Computed values

[r2SCAN+rVV10] hydroxylated (-111) facet of monoclinic HfO2 holding 2.3 H2O molecules per nm² alongside 2.3 terminal and 2.3 bridging OH groups per nm², band of the Hf-O stretch of OH bonded to Hf (3 modes per cell), 1.3 nm² supercell: average length of the stretching bonds = 2.089 angstrom, longitudinal Cartesian force constant between the bonded atoms = 9.6 eV/Å²
[ωB97M-V/SMD//B3LYP-D4] the aqueous cleavage of the Si-C bond of SiF3-CH3 (a cluster model of a low-k organosilicate) by HF, no further explicit waters, etchant at 1 mol/L, direct path with no adduct (remark: this method missed its lab check): electronic energy of the pre-reaction complex with respect to the separated reactants = -7.1 kJ mol⁻¹, electronic energy of the transition state relative to the separated reactants (Si-F forms, Si-C breaks and H transfer) = 139.4 kJ/mol, relative electronic energy of the product complex (separated reactants set to zero) = -100.6 kJ mol⁻¹
[harmonic transition-state theory on rev-vdW-DF2] elementary step C2H6* → 2CH3* on the Ir(211) surface (remark: this method missed its lab check on barriers): log10 k_fwd (s⁻¹) at 200 °C = -2.0, log10 k_fwd (s⁻¹) at 300 °C = 0.5, log10 k_fwd (s⁻¹) at 400 °C = 2.3, log10 of the site-normalized backward rate constant in s⁻¹ at unit coverages, 300 °C = -6.8, log10 γ at 300 °C, γ = reaction probability per gas-surface collision = -10.8
[ωB97M-V//ωB97X-D3(BJ)] gas-phase dissociation RhCp(CO)(OH2) → RhCp(CO) + H2O (remark: not checked against measurements; a ground state's spin is unsure): bond dissociation energy at 0 K = 0.74 eV
[CCSD(T)//PBE0-D3(BJ)] the gas-phase reaction ScCl2(OtBu) → ScCl2 + OtBu (remark: not checked against measurements): BDE_298 = 517.9 kJ mol⁻¹
[rev-vdW-DF2//r2SCAN+rVV10] ClF3 on a Si(100)-(2×1) slab whose dimer atoms each carry one H, coverage 0.85 per nm², reacted: split into Cl (on Si) and 3 × F (on Si), 3 Cl-F bonds opened (remark: not checked against measurements; other products may be lower): E_ads for reactive adsorption from the gas phase (negative if exothermic) = -10.29 eV
[r2SCAN] amorphous In-Ga-Zn oxide (In:Ga:Zn = 2:2:1), In atom (neighbours O at 2.16, 2.17, 2.23, 2.25 and 2.34 Å; H at 1.84 Å; nearest metal Ga at 3.19 Å; 1.84 Å from the defect) at interstitial H (charge -1; as H on metal; nearest metals In at 1.8 Å, In at 1.9 Å, Ga at 2.7 Å, Ga at 3.2 Å and In at 3.4 Å) (remark: such values missed their lab check, which had only other elements; a learned potential made the glass; usually not the lowest form at this charge; the sign means little, as η is near 1): ¹¹⁵In quadrupolar coupling constant C_Q = -180 MHz, quadrupolar asymmetry = 0.93
[PBEsol] wurtzite AlN co-doped with Mg (8.33% of cation sites) and Ti (8.33% of cation sites), (0001) thin film under -3% biaxial strain, one quasirandom Al40Mg4Ti4N48 supercell, monodomain state (remark: not checked against measurements): elastic modulus C11 = 386 GPa, elastic modulus C12 = 175 GPa, elastic modulus C13 = 120 GPa, elastic modulus C33 = 369 GPa, elastic modulus C44 = 86 GPa
[RPBE//rev-vdW-DF2] SiI3(ads) on Si-terminated TiSi2(111), C54 phase (remark: the same calculation in rev-vdW-DF2 missed its lab check): ΔE_f (vs. HI(g), SiH4(g), H2(g)) = -2.04 eV
[rev-vdW-DF2//r2SCAN+rVV10] amorphous Al2O3 with 7.2 OH/nm², reaction OH* + Hthd → thd* + H2O (Hthd = 2,2,6,6-tetramethyl-3,5-heptanedione (enol)), 2.22 nm² surface unit cell (remark: r2SCAN+rVV10 missed its lab check on barriers; one patch of a glass that a learned potential made; the slab has a lower form): activation energy from the adsorbed state = 0.50 eV, transition-state level, with the zero of energy at the separated reactants = -0.77 eV
[r2SCAN+rVV10] isolated Au atom on a suspended pristine 1T-HfSe2 monolayer, initial adsorption site, periodic layer of 48 atoms per supercell (remark: the spin state depends on the k-mesh): ε_HOMO relative to E_vac on the atom's side = -5.00 eV, lowest unoccupied eigenvalue aligned to the electrostatic vacuum potential on the atom's side = -4.85 eV
[r2SCAN-D4//ωB97X-D3(BJ)] gas-phase DEA pathway of BH2(NCO) with BH2⁻ as the ionic fragment and NCO as the neutral fragment (remark: not checked against measurements; a ground state's spin is unsure): thermodynamic threshold energy at 0 K = 5.24 eV
[transition-state theory on ωB97M-V//r2SCAN+rVV10] methylated amorphous SiO2 with 2.8 Si-CH3/nm² and 1.4 OH/nm² (model of SiOCH), reaction Ru(acac)2(CO)2 → Ru(acac)2(CO)* + CO (Ru(acac)2(CO)2 = bis(acetylacetonato)dicarbonylruthenium) at a full inhibitor layer of (dimethylamino)trimethylsilane (bound by SiMe3(NMe2) + H* → SiC3H9* + C2H7N; 0.7 per nm²), 1.45 nm² supercell, gas pressure 10 Pa (remark: not checked against measurements; one patch of a glass that a learned potential made; the slab may have a lower form; with estimated vibrations): log10 of net reaction events per site per second at 150 °C, disregarding competing reactions = -11.9, log10 of net reaction events per site per second at 250 °C, disregarding competing reactions = -10.3, log10 of net reaction events per site per second at 350 °C, disregarding competing reactions = -9.1
[transition-state theory on r2SCAN+rVV10] amorphous TiO2 with 4.1 OH/nm², aniline adsorbed, 1.46 nm² supercell, gas pressure 10 Pa (remark: not checked against measurements; one patch of a glass that a learned potential made): log₁₀ of the equilibrium fractional surface coverage of the undissociated molecule at 250 °C, reactions excluded = -2.2
[B3LYP-D4/C-PCM] the aqueous cleavage of the Si-Si bond of SiH2(SiH3)-SiH3 (a cluster model of silicon) by F⁻, 3 further explicit waters, etchant at 1 mol/L, associative path (remark: this method missed its lab check; rough, as its top isn't a saddle): Gibbs energy change at 25 °C on going from the structure at the foot of the ωB97M-V barrier to the one at its top = 124.5 kJ mol⁻¹
[ωB97M(2)//PBE0-D3(BJ)] gas-phase reaction BH2(SiH3) → BH(SiH3) + H (remark: not checked against measurements): BDE_298 = 424.6 kJ mol⁻¹
[B3LYP-D4/C-PCM] fourth intermediate in the aqueous cleavage of the Si-N bond of Si(NH2)2F-NH2 (a cluster model of silicon nitride) by water (helped by H3PO4), 3 further explicit waters, etchant at 1 mol/L, associative path; at this point: adduct: Si–N(leaving group) distance = 1.819 angstrom, Si–O bond distance (new bond) = 1.620 angstrom, ∠(new ligand–central atom–leaving group) = 119 °
[PBEsol] beta-gallium sesquioxide, Mn diffusing interstitially, path: the lowest for long-range travel along one line, charge +3 (remark: not checked against measurements): diffusion barrier = 0.47 eV
[RPBE ΔSCF on r2SCAN+rVV10 geometries] clean (100)-oriented TiN surface, C atom (in CO; bonded to O, and to Ti of the surface) of the adsorbed product of the step Ru(dmbd)(CO)3 → Ru(dmbd)(CO)2* + CO* (dmbd = 2,3-dimethylbutadiene), θ = 0.86 nm⁻² (remark: its lab check passed, but had no case like this; the product may have lower forms): carbon 1s electron binding energy below the Fermi level after calibration against a single experimental peak = 285.65 eV
[rev-vdW-DF2] Ru(cyclo[CH2CHCHCHCHCH])(cymene) adsorbed on Ru(10-11), cymene: p-cymene: d_max(C-H) within the adsorbate = 1.17 angstrom
[r2SCAN with semicore states] amorphous In-Ga-Zn oxide (In:Ga:Zn = 4:2:3), In atom (bonded to 6 O at 2.09 to 2.26 Å), defect-free, quenched sample 1 (remark: such values missed their lab check, which had only other elements; a learned potential made the glass): ¹¹⁵In quadrupolar coupling constant C_Q = -67 MHz
[harmonic transition-state theory on RPBE//rev-vdW-DF2] the reaction Ta(HI)NI2* → TaNI2* + HI* on N-terminated ε-TaN(10-11) (remark: the saddle is mainly another motion than the bond's breaking; further bonds break past the saddle): log10 k_fwd (s⁻¹) at 200 °C = 5.8, log10 k_fwd (s⁻¹) at 300 °C = 7.0, log10 k_fwd (s⁻¹) at 400 °C = 7.8, log10 of the site-normalized backward rate constant in s⁻¹ at unit coverages, 300 °C = 2.1
[harmonic transition-state theory on RPBE//rev-vdW-DF2] the reaction AlF2* → AlF* + F* on Al-terminated RuAl(100): log10 k_fwd (s⁻¹) at 200 °C = 7.5, log10 k_fwd (s⁻¹) at 300 °C = 8.5, log10 k_fwd (s⁻¹) at 400 °C = 9.1, log10 of the site-normalized backward rate constant in s⁻¹ at unit coverages, 300 °C = 10.1
[harmonic transition-state theory on RPBE//rev-vdW-DF2] the reaction Al(MeCp)(CH3)2* → Al(MeCp)(CH3)* + CH3* on Al/Sc-terminated Al3Sc(111): log10 k_fwd (s⁻¹) at 200 °C = 7.2, log10 k_fwd (s⁻¹) at 300 °C = 8.1, log10 k_fwd (s⁻¹) at 400 °C = 8.7, log10 of the site-normalized backward rate constant in s⁻¹ at unit coverages, 300 °C = 8.1, log10 γ at 300 °C, γ = reaction probability per gas-surface collision = -10.8
[r2SCAN] amorphous InGaZnO4, O atom (bonded to 3 In and 1 Ga; 2.95 Å from the defect) at interstitial H (charge -1; as a hydroxyl; nearest metals Ga at 2.5 Å, Ga at 2.7 Å, In at 2.7 Å, Zn at 2.7 Å and Ga at 2.8 Å) (remark: not checked against measurements; a learned potential made the glass; it may ionize in a larger cell; metals trap two of the electrons, and in HSE06 such forms are almost never as stable as charge +1; includes a lasting rearrangement of the glass; without the cell's charged background, about 0.2 eV higher per unit of positive charge; with the core hole its sign may differ): O 1s binding energy shift without final-state effects, relative to the O average in the defect-free film = 0.06 eV, change in the atom's initial-state O 1s binding energy on introducing the defect = -0.19 eV
[binary-encounter-Bethe (BEB) theory on Hartree-Fock orbitals with an ωB97M-V threshold] gaseous SnH3Ph, name: trihydrido(phenyl)tin (remark: not checked against measurements): σ_ion (total, electron impact, 10 eV) = 0.311 Å², σ_ion (total, electron impact, 12 eV) = 1.11 Å², σ_ion (total, electron impact, 15 eV) = 3.24 Å², σ_ion (total, electron impact, 20 eV) = 7.10 Å², σ_ion (total, electron impact, 30 eV) = 12.6 Å², σ_ion (total, electron impact, 50 eV) = 16.8 Å²
[r2SCAN] Co segregated at the Σ9 (221)[1-10] symmetric tilt grain boundary in fcc Cu, one Cu atom replaced by solute per 0.77 nm² of GB, 1.6 Å from the boundary plane (remark: this method missed its lab check): solute segregation energy, referenced to a substitutional site in bulk Cu (negative values favour segregation) = 0.09 eV
[HSE06 on r2SCAN+rVV10 geometries] a free-standing (112) film of 5 cation layers cut from tetragonal (P42/nmc) ZrO2, indexed on a 3.6 × 3.6 × 5.2 Å cell, bare, held to its symmetry (remark: not checked against measurements): polymorph energy of the bulk from which the slab was cut, measured from the monoclinic (P21/c) bulk = 95.3 meV per cation
[rev-vdW-DF2 on r2SCAN+rVV10 geometries] non-crystalline MgAl2O4, reaction Mg-O + H2O → Mg-OH + H-O of one molecule with one Mg-O bond, lowest located in a site search for this bond type (remark: the same calculation in r2SCAN+rVV10 missed its lab check on reaction energies; a learned potential made the glass; the search is unsure in glasses with a metal; includes a lasting rearrangement of the glass): net reaction energy E_rxn (reference: molecule in vacuum and empty glass matrix, negative values favorable) = -0.88 eV
[HSE06] 4H-SiC (P63mc), Al on Si's site, 4H polytype, charge 0, spin 1/2, on the hexagonal site of Si, about C1 symmetry, nucleus: Si with 4 C at 1.86 to 1.90 Å, 1.86 Å from the atom with the most spin (remark: the cell is far too small for this state; sensitive to the k-mesh; rough, as it's sensitive to the k-mesh; the isotropic part lacks core polarization): isotropic hyperfine interaction with the ²⁹Si nucleus = 15.2 MHz, anisotropic ²⁹Si hyperfine constant b (A∥ = a + 2b) = -1.61 MHz
[PBE0-D3(BJ)//ωB97X-D3(BJ)] the gas-phase dissociation YCl3(CO) → YCl2(CO) + Cl (remark: not checked against measurements): bond dissociation energy at 0 K = 4.85 eV
[RPBE + dilute-defect thermodynamics] ditantalum silicide (Ta2Si) (I4/mcm), Ta_Si antisite paired with an Si interstitial, lowest-energy configuration found (remark: not checked against measurements): apparent activation energy of defect formation at 300 °C in the perfectly stoichiometric compound = 6.94 eV, effective formation energy at 300 °C with 0.2 at.% excess Si = 7.75 eV, effective formation energy at 300 °C with 0.2 at.% excess Ta = 5.83 eV